- acid dissociation [Bi(OH)3(H2O)] ⇌ [Bi(OH)4]⁻ + H⁺ in water: r2SCAN-D4/SMD//B3LYP-D4 with 12 explicit outer waters (remark: the same calculation in ωB97M-V/SMD missed its lab check; the method's mean absolute error on like measurements is 2.6 log units) dissociation constant (pKa, 25 °C) 9.5
- cubic silicon (Si) [Fd-3m], Sn on Si's site at the Frank partial of interstitial type, Burgers vector 1/3⟨111⟩, line along ⟨110⟩, fault plane (111), core structure: 5/7 ring, with every atom fourfold, one defect per 15.4 Å of line: r²SCAN nearest-neighbour distance of Sn in the bulk, charge state 0 2.53 Å, Lowdin charge of Sn, bulk defect in charge state 0 0.17 e, relaxation volume in the bulk, charge state 0 11.8 Å³
- dissociation of adsorbed RhH(PF<sub>3</sub>)<sub>4</sub> into adsorbed Rh(PF<sub>3</sub>)<sub>4</sub> and H on the Al/Rh-terminated RhAl(110) surface: r2SCAN+rVV10//rev-vdW-DF2 (remark: the same calculation in rev-vdW-DF2 missed its lab check; further bonds break past the saddle) intrinsic activation energy of the surface step, from the adsorbed reactant 0.07 eV, transition-state energy referenced to the vapor-phase reactant -0.65 eV
- RuAl [Pm-3m], step along [1-10] on the (110) surface, unreconstructed, one layer high, from the vicinal (2 2 -1) surface with terraces 6.0 Å wide, second lowest-energy edge termination in PBEsol at midway chemical potentials, whose least coordinated atom is Ru with 7 neighbours, with 0.5 fewer Al atoms per period than the crystal and its terraces would have: r2SCAN+rVV10 on rescaled PBEsol geometries (remark: this method missed its lab check; run without spin, though a magnetic state lies lower) step formation energy per period at chemical potentials midway between the elemental limits 1706 meV, formation energy per unit length of step edge (chemical potentials centered between the pure-element bounds) 404.8 meV/Å, step energy per repeat unit under Ru-rich conditions (Δμ_Ru = 0 relative to elemental Ru) 1356 meV, step energy per repeat unit under Al-rich conditions (Δμ_Al = 0 relative to elemental Al) 2057 meV
- Ti(OiPr)4 adsorbed on amorphous Al2O3 with 7.2 OH per nm², coverage 0.45 per nm², intact: ωB97M-V//r2SCAN+rVV10 (remark: not checked against measurements; one small patch, and a learned potential made the glass; the surface is metastable, as it has a lower form; a bond of the surface opens) binding energy to the surface (negative if bound) -2.27 eV
- amorphous mixed oxide of indium, gallium and zinc in the atomic proportions 2:1:2, O atom (bonded to 3 In and 1 Zn; 2.94 Å from the defect) at interstitial H (charge -1; as a hydroxyl; nearest metals In at 2.6 Å, Zn at 2.7 Å, In at 2.7 Å, In at 2.7 Å and In at 2.8 Å): HSE06 on r2SCAN geometries (remark: such values missed their lab check; a learned potential made the glass; it may ionize in a larger cell; metals trap two of the electrons, and in HSE06 such forms are almost never as stable as charge +1; includes a lasting rearrangement of the glass) oxygen-17 quadrupolar coupling C_Q 2.24 MHz
- H-covered Si(001)-2×1, reaction Si3H8(g) + H* → Si2H5* + SiH4(g) (exchange with a surface group; the molecule's Si atom gives one of its own H atoms to the leaving group, and takes the surface's) at a surface Ge atom next to Si, 2.36 nm² slab cell: r2SCAN+rVV10 lower bound on ν‡ (imaginary mode, absolute value) 107 cm⁻¹
- a-InGaZnO<sub>4</sub> (cooling rate 270 K/ps), O atom (bonded to 1 Ga and 2 Zn; to 1 Ga and 3 Zn without the defect; 3.12 Å from the defect) at an O vacancy holding one H (charge -1; as H on metal; the missing O was bonded to 2 In and 1 Ga; nearest metals Zn at 1.5 Å, In at 1.9 Å, Zn at 2.1 Å, Zn at 2.6 Å and Ga at 3.0 Å): HSE06 on r2SCAN geometries (remark: such values missed their lab check; a learned potential made the glass; metals trap two of the electrons, and in HSE06 such forms are almost never as stable as charge +1; includes a lasting rearrangement of the glass; the sign means little, as η is near 1) oxygen-17 quadrupolar coupling C_Q 3.83 MHz
- the aqueous cleavage of the Si-N bond of Si(NHSiH3)2(OH)-NHSiH3 (a cluster model of silicon nitride) by H2PO4⁻, 3 further explicit waters, etchant at 1 mol/L, associative path: ωB97M-V/SMD//B3LYP-D4 (remark: this method missed its lab check; ωB97M-V's Si-N barriers are far below those from measured etch rates) ΔG‡ at 25 °C (maximum rise in G from the reactants or any prior minimum) 53.3 kJ/mol, log10 of the per-bond transition state theory rate in s⁻¹ at 25 °C in 1 M etchant 3.5, log10 of the dilute-limit bimolecular TST rate constant per bond in M⁻¹ s⁻¹ at 25 °C 3.5
- gas-phase dissociation CaMe → Ca + CH3: r2SCAN-D4//ωB97X-D3(BJ) (remark: not checked against measurements) BDE(0 K) 1.69 eV
- reaction of adsorbed H<sub>2</sub> with adsorbed F to form adsorbed HF and adsorbed H on tungsten (110): RPBE//rev-vdW-DF2 (remark: not checked against measurements) reaction energy relative to isolated adsorbed species, without coadsorbate interactions 0.43 eV
- AlN(10-10) slab with 4.3 HBr per nm² adsorbed on its originally bare surface, lateral cell area of 0.93 nm²: r2SCAN+rVV10 highest occupied energy level in the top half of the slab with respect to vacuum -7.28 eV, E<sub>CBM</sub> − E<sub>vac</sub> for the slab's top half -3.09 eV
- m-hafnium oxide, substitutional fluorine on the oxygen site, O site, CN = 3 (Hf), d<sub>avg</sub> = 2.08 Å, M = 1 μB (q = 0), 0 μB (q = -1): HISS mass-weighted displacement ΔQ between charge states 0 and -1 2.44 amu^½ Å, maximum displacement of any atom between the q = 0 and q = -1 geometries 0.13 Å
- cubic MgCu<sub>4</sub>In [F-43m], orientation-averaged, single crystal, diffuse surface scattering (p = 0): RPBE + a Boltzmann size-effect model (remark: not checked against measurements; its bulk resistivity comes from a calculation that missed its lab check) film resistivity ρ at t = 5 nm, T = 295 K 18.5 μΩ·cm, film resistivity ρ at t = 10 nm, T = 295 K 14.2 μΩ·cm, film resistivity ρ at t = 20 nm, T = 295 K 12.0 μΩ·cm, film resistivity ρ at t = 50 nm, T = 295 K 10.7 μΩ·cm
- SiO<sub>2</sub>(101) (α-cristobalite, 4.9 Si-H/nm²), MoOCl4 adsorbed, lateral cell area: 1.63 nm²: HSE06-D3(BJ)//r2SCAN+rVV10 (remark: not checked against measurements) E<sub>ads</sub> of the molecule (negative = bound) -0.69 eV
- bare cobalt(0001), MoCl5 adsorbed, lateral cell area: 0.84 nm²: rev-vdW-DF2//r2SCAN+rVV10 (remark: this method missed its lab check on desorption; the adsorbed molecule has a nearly broken bond) E<sub>ads</sub> of the molecule (negative = bound) -3.93 eV
- amorphous mixed oxide of indium, gallium and zinc in the atomic proportions 10:1:1, In atom (bonded to 5 O; 2.86 Å from the defect) at interstitial H (charge -1; as a hydroxyl; nearest metals Zn at 2.3 Å, Ga at 2.4 Å, In at 2.6 Å, In at 2.6 Å and In at 2.9 Å): HSE06 on r2SCAN geometries (remark: such values missed their lab check, which had only other elements; a learned potential made the glass; it may ionize in a larger cell; metals trap two of the electrons, and in HSE06 such forms are almost never as stable as charge +1; includes a lasting rearrangement of the glass) ¹¹⁵In quadrupolar coupling constant C_Q 215 MHz
- cubic Ni<sub>2</sub>ZrAl [Fm-3m]: RPBE (remark: the lattice has imaginary phonons at 295 K in one or more functionals) a 6.1758 Å [experiment: a = 6.123 Å (Cu2MnAl type)]
- an O vacancy near the interface of amorphous HfO2 on amorphous InGa3Zn2O8, 5.5 Å into the amorphous HfO2 from interface 2, total charge +1, reaction: H in the O vacancy → the vacancy + H on a nearby anion: r2SCAN + harmonic transition-state theory (remark: one path at one site in one model; only H's modes are counted, with one too many at the saddle; no tunnelling; not checked against measurements) forward H/D kinetic isotope effect at 125 °C 1.4, forward H/D kinetic isotope effect at 400 °C 1.1, k<sub>r</sub>,H/k<sub>r</sub>,D at 125 °C 2.8, k<sub>r</sub>,H/k<sub>r</sub>,D at 400 °C 1.7
- Ge-doped rutile TiO<sub>2</sub> (6 Ge replacing Ti in 8 formula units), single SQS, zero stress, space group Imm2, ideal rutile axes with a ≤ b: LDA (remark: the same calculation in PBEsol on the r2SCAN+rVV10 structure missed its lab check) electronic contribution to the permittivity along a 4.96, high-frequency dielectric constant along b 4.96, optical dielectric constant along the c axis 5.52
- adsorbate-free Cu(110), etch step SF6(g) → 2 F (each on 2 Cu) + SF4 (on 1 Cu), where the SF4 is held only through its F, with no bond from its S to the surface (SF6 breaking its S-F bond), lateral cell area of 1.08 nm²: RPBE//r2SCAN+rVV10 (remark: not checked against measurements) energy barrier from the adsorbed state 0.20 eV, ΔE<sub>TS</sub> (relative to the separated reactants) 0.40 eV, activation energy of the reverse reaction 2.60 eV, effective barrier, defined as the largest rise from any state to a later state 0.40 eV
- gaseous Ru(C4H6)⁻, doublet, anion of: (butadiene)ruthenium: ωB97M-V//ωB97X-D3(BJ) electronic energy of the quartet relative to the doublet 0.21 eV
- cubic boron nitride (BN) [F-43m], boron monovacancy next to substitutional carbon on the nitrogen site, energetically preferred configuration in each charge state: DD-r2SCAN (remark: not checked against measurements) trace of the relaxation volume tensor for q = -1, E<sub>F</sub> at the VBM 2.7 Å³, relaxation volume ΔV<sub>rel</sub> of the -1 charge state, Fermi energy at the conduction band edge 2.1 Å³, min. slope of formation energy vs. (001) biaxial tensile strain across orientational variants of the defect, q = -1, E<sub>F</sub> = VBM -159 meV/%, upper bound over defect orientations of the formation energy change per unit tensile biaxial strain in the (001) plane, charge -1, Fermi level at VBM -83 meV/%, strain sensitivity of the defect formation energy under [110] uniaxial tensile stress, signed minimum over orientations (q = -1, Fermi level at VBM) -148 meV/%, maximum strain derivative of the defect formation energy over orientations, uniaxial tension along [110], charge state -1, Fermi level at the VBM -2 meV/%
- intermediate of the gas-phase ligand exchange Cu(iPr-amd) + AlH3 → CuH + AlH2(iPr-amd), singlet, with both the old and the new bonds; iPr-amd: N,N'-diisopropylacetamidinate: ωB97X-D3(BJ) entropy difference ΔS vs. free reactants (298 K, 1 bar) -178.5 J/(mol K), Cu–Al bond length (additional bond between the reactants) 2.41 Å, MBO of the extra Cu–Al bond between the two reactants 0.44, sum of Hirshfeld atomic charges Σq over the fragment from reactant 1 0.27 e